Computed values

Crystal & Case & Theory & Remark & Surface density that minimises the energy per adsorbed molecule (2.33, 3.11 and 4.66 compared) [molecules/nm²] \\
\hline
uncoated rutile-phase SnO₂(110) & ordered monolayer of the thiol C12H23F3S (R-SH → RS* + H*, R = 12,12,12-trifluorododecyl, H* on a surface anion) & r2SCAN+rVV10 on rev-vdW-DF2 geometries & this kind of calculation missed its lab check; sensitive to the slab's thickness & 2.33 \\